Calculated properties

harmonic transition-state theory on r2SCAN+rVV10//rev-vdW-DF2 run on CH2CHCH* dissociation to CHCHCH* + H* at the (100) surface of rhodium (remark: the same calculation in rev-vdW-DF2 missed its lab check on barriers) finished: base-10 logarithm of the forward reaction rate constant in s⁻¹ at 200 °C = 11.1, base-10 logarithm of the forward reaction rate constant in s⁻¹ at 300 °C = 11.5, base-10 logarithm of the forward reaction rate constant in s⁻¹ at 400 °C = 11.7, common logarithm of the rate constant of the back reaction in s⁻¹ per site, at 300 °C and unit coverages = 7.9